{"formula": "amorphous InZnO_x (In/Zn = 1/3)", "case": "O atom (bonded to 1 In and 3 Zn; 3.06 Å from the defect) at an O vacancy holding one H (charge -1; as H on metal; the missing O was bonded to 1 In and 3 Zn; nearest metals Zn at 1.5 Å, Zn at 1.9 Å, In at 2.2 Å, Zn at 2.7 Å and Zn at 2.9 Å)", "xc": "HSE06 on r2SCAN geometries", "remark": "such values missed their lab check; a learned potential made the glass; it may ionize in a larger cell; metals trap two of the electrons, and in HSE06 such forms are almost never as stable as charge +1", "quadrupole coupling C_Q of ¹⁷O [MHz]": -3.11}
{"formula": "GaN", "case": "Fe_Ga–Hᵢ pair, total magnetic moment 5 μB for q = +1 and 4 μB for q = 0, metastable configuration at q = 0", "xc": "HSE06", "mass-weighted displacement ΔQ between the charge states (+1/0) [amu^½ Å]": 2.89, "largest displacement of an atom between the charge states (+1/0) [Å]": 0.30}